First-principles data

Task: estimate the r²SCAN result for As2BaS6Si [P21/c].
Answer: formation energy -0.78 eV/atom

Task: estimate the r²SCANh result for monoclinic Pb3(PO4)2 [C2/c].
Answer: net magnetic moment 0.00 μB/atom

Q: What does r²SCAN+rVV10 give for Sb3Te5 [Cm]?
A: The density is 6.35 g/cm³, the energy above competing phases is 11 meV/atom, the cohesive energy is 2.72 eV/atom and the states at Fermi level is 0.13 per eV per atom.

Q: What does r²SCAN give for O5Sc2W [C2/m]?
A: The computed least direct gap is 0.49 eV.

Task: estimate the r²SCAN result for OScZn [I4/mmm].
Answer: volume 14.7 Å³/atom

Q: What does r²SCAN+U give for BiFeO3 [Pc]?
A: The shear modulus is 47 GPa and the Young's modulus is 118 GPa.

Task: estimate the r²SCAN result for the (14-50) surface plane of Fe3Rh4 [R-3].
Answer: surface energy 2.17 J/m2

Q: What does r²SCAN+D4 give for the (110) surface plane of BiCdLi [F-43m]?
A: The surface energy is 0.41 J/m2.

Q: What does GGA-PBEsol give for Mn3Mo2W2 [P6/mmm]?
A: The density is 12.92 g/cm³, the energy above competing phases is 68 meV/atom and the states at Fermi level is 1.32 per eV per atom.

Task: estimate the r²SCAN+U result for double perovskite Ca2MnO6W.
Answer: computed band gap 2.27 eV

Task: estimate the r²SCAN+rVV10 result for GeIn2PdTe5 [P31m].
Answer: volume 31.1 Å³/atom

Task: estimate the DD-r²SCANH with spin-orbit coupling result for CsCuTe4 [P212121].
Answer: computed band gap 0.89 eV